According to HSE06-D3//r2SCAN+rVV10, HCHO adsorption on OH- and H-covered Si(100)-2×1, one OH and one H per dimer, all OH on the same side of the row (coverage 0.85 per nm², reacted: its O on 1 Si, its C on 1 Si, inserted into a surface bond, and in the surface 1 Si-Si bond opened) (remark: not checked against measurements; other products may be lower) has an energy of reactive adsorption from the gas phase, negative for exothermic adsorption of -1.99 eV. At the DLPNO-CCSD(T)/CBS//B3LYP-D4 plus ωB97M-V/SMD solvation level, the aqueous-phase reaction between Si(NH₂)₃(NHSiH₃) and H₃PO₄ giving Si(NH₂)₂(NHSiH₃)(OP(O)(OH)₂) and NH₃ (undissociated species, c = 1 mol/L, pure H2O as implicit solvent only) (remark: checked against only a few measurements) shows a free energy of reaction ΔGr (T = 25 °C) of -78.3 kJ mol⁻¹. At the rev-vdW-DF2 level, surface decomposition of WO₂I₂* to WO₂I* + I* on the Si termination of tetragonal-phase WSi₂(112) (remark: this method missed its lab check; the saddle is mainly another motion than the bond's breaking) shows a TS energy vs. gas-phase reactant of -3.01 eV. According to PBEsol ΔSCF on r2SCAN+rVV10 geometries, a surface Hf atom (bonded to 6 O, and to Cl of the adsorbate; 3.2 Å below the adsorbate-free surface's top heavy atom) beside intact adsorbed MoOCl4 on amorphous HfO₂ surface with OH at an areal density of 6.7 nm⁻² (θ = 0.84 nm⁻²) (remark: its lab check passed, but had no case like this; one small patch, and a learned potential made the glass; at best metastable, as a reacted form is lower; a bond of the surface opens; less sure for a transition metal in a compound) has a Hf 4f7/2 binding energy shift relative to the substrate peak of 0.52 eV. According to HSE06, orthorhombic Pca2_1 ZrO₂ with Y and Ge on 12.5% and 6.25% of the cation sites and compensating V_O on 3.12% of the O sites (σ = 0, Zr₂₆Y₄Ge₂O₆₂ SQS (one configuration), monodomain, direction 1 = longest axis, direction 3 = +P defined from the fluorite structure) (remark: not checked against measurements; the polar phase is strongly distorted; functionals disagree widely) has a piezoelectric coefficient e33 of -0.52 C/m². At the r²SCAN level, Ge on Si's site next to interstitial O in α-quartz SiO2 (P3221) (charge -1, C1 symmetry) shows a bond length r(O–Si) in the defect centre of 1.798 Å and a total spin moment m_spin of 1 μB. According to transition-state theory on rev-vdW-DF2//r2SCAN+rVV10, the reaction MoCl5 → MoCl4* + Cl* at a full inhibitor layer of acetylacetone (enol) (bound by Hacac + OH* → C5H7O2* + H2O; 2.0 per nm²), less one molecule per cell, on a-TiO₂ slab with 4.1 surface OH per nm² (in-plane cell area 1.46 nm², pressure of the gas 10 Pa) (remark: not checked against measurements; from a constrained structure, not a true saddle; one patch of a glass that a learned potential made; the true top may be higher; with estimated vibrations) has a log10 of the forward rate constant from the adsorbed state (s⁻¹) at 400 °C of 7.4. At the HSE06 on r2SCAN geometries level, the hexagonal stacking inclusion, four layers thick, on (111) in aluminum nitride (AlN) (F4̄3m) (for the two interfaces together) (remark: not checked against measurements) shows a fault energy per unit area of -363 mJ/m². At the r2SCAN+rVV10 level, rutile TiO₂ with 2 Ga_Ti and 1 V_O per 8-f.u. cell (coherent (110) epitaxy on IrO₂, most stable of the configurations tested, P1, ideal rutile setting with a ≤ b) (remark: not checked against measurements; for one orientation of the dopants; from finite fields, so perhaps 2-3% low) shows an optical relative permittivity parallel to a of 5.33, a b-axis optical permittivity of 5.51 and an optical permittivity ε∞ along c of 6.19. At the r2SCAN-D4//ωB97X-D3(BJ) level, the ligand-exchange reaction Pt(acac)2(g) + Zn(C₂H₅)₂(g) → Pt(C₂H₅)(acac)(g) + Zn(C₂H₅)(acac)(g) (acac: acetylacetonate) (remark: not checked against measurements) shows a H(TS) − H(separated reactants) at 298 K on the singlet (S = 0) surface of 76.1 kJ mol⁻¹. At the LAK with a full core hole on r2SCAN geometries level, an O atom (neighbours Zn at 1.97 Å (which has 4 O), Ga at 1.99 Å (5 O), In at 2.13 Å (5 O), Zn at 2.16 Å (5 O)) in non-crystalline InGaZnO₄ (undefected host, quenched structure no. 2, broadening width 1 eV, energies corrected to reproduce the experimental peak in ZnO) (remark: such values missed their lab check; a learned potential made the glass) shows an O K-edge absorption onset at a cross section of 0.25 Mb of 531.69 eV, a center of gravity of the O K-edge absorption from 528 to 548 eV of 538.45 eV, an O K-edge XAS peak position (1st of 4 peaks) of 533.1 eV, an E_peak (O K-edge XAS, 2nd of 4 peaks) of 535.6 eV, an O K-edge XANES peak position (peak 3 of 4) of 537.6 eV and a photon energy of the 4th of 4 absorption maxima at the oxygen K edge of 540.3 eV. At the r2SCAN+rVV10 level, SiH(NMe2)3 adsorbed on bare θ-TaN(0001), ending in Ta (molecularly adsorbed at 1.12 per nm²) (remark: the surface is metastable, as it has a lower form; at best metastable, as a reacted form is lower in r2SCAN+rVV10) shows a distortion energy of the surface on adsorption of 0.32 eV, a ΔE_def of the adsorbate of 3.32 eV, an adsorbate-slab interaction energy, excluding deformation energies of -6.07 eV and a nonlocal correlation contribution to the adsorption energy (dispersion) of -1.17 eV.